[r2SCAN+rVV10] orthorhombic S2Si (#72): binding energy of chains = 103 meV/Å